HSE06 gives nickel replacing tantalum (Ni(Ta)) in Ta₂Co [No. 140] (1 in 16) an energy of substitution of 0.59 eV.
r2SCAN+D3(BJ)-ATM gives carbon replacing germanium (C(Ge)) in ilmenite-type magnesium metagermanate [No. 148] (1 in 8) an energy of substitution of 3.69 eV.
BEEF-vdW predicts that Ge substituting for C (site 3 of 5) in Nb2Si3C5 [P3m1] (1 in 20) has an energy of substitution of 2.78 eV.
SCAN gives mercury replacing gallium (Hg(Ga)) (next to 3 P and 1 Sb) in Ga₂Al₂P₃Sb [No. 6] (1 in 8) (remark: doubtful: it includes the strain energy of another functional's geometry) an energy of substitution of 1.42 eV.